Computed values

InAs (space group Pa-3) was studied in WC, where its lowest zone-center optical phonon frequency (negative if imaginary) equals 42.44 cm^-1.

TiRuTe (space group F-43m) was studied in r²SCAN, where its density ρ equals 8.082 g/cm3, its average nearest-neighbor distance equals 2.643 angstrom, its length of lattice vector a equals 6.103 angstrom and its avg. NN distance at the Ru site (8 neighbors) equals 2.643 angstrom.